Calculated properties

Vacancy-assisted diffusion of substitutional Al on Si sites in 4H-carborundum (path: the lowest for long-range travel within one plane, charge -1) was studied in HSE06 (remark: a rival form or path lies close; the pair may not be bound; the supercell may bias an open shell's anisotropy; not checked against measurements), where its dE_m/dε for in-plane biaxial strain, (001) plane (ε > 0 in tension) equals -322 meV/%, its min. dE_m/dε over orientations (uniaxial stress ∥ [100], tensile ε > 0) equals -192 meV/% and its upper limit over orientations of the slope of hopping barrier versus tensile strain, uniaxial loading along [100] equals -21 meV/%.